Simulation summary

compound; case; method; remark; log10(r/s⁻¹) for barrier crossing per vacant site from the gas at 1 Torr and 25 °C; log10(r/s⁻¹) for barrier crossing per vacant site from the gas at 1 Torr and 250 °C; log10(r/s⁻¹) for barrier crossing per vacant site from the gas at 1 Torr and 600 °C; log10 of the forward rate constant (s⁻¹) at 25 °C, starting from the adsorbed reactant; log10 of the forward rate constant (s⁻¹) at 250 °C, starting from the adsorbed reactant; log10 of the forward rate constant (s⁻¹) at 600 °C, starting from the adsorbed reactant
α-quartz SiO2(0001) with 9.7 geminal silanols per nm²; etch step (*O)2SiF(OH) + HF(g) → (*O)2SiF2 + H2O(g) (HF replacing OH), 1.44 nm² cell; transition-state theory on HSE06-D3(BJ)//r2SCAN+rVV10 with a ωB97M-V cluster correction; r2SCAN+rVV10 missed its lab check on barriers; -7.4; -3.4; -1.2; -4.9; 2.4; 6.2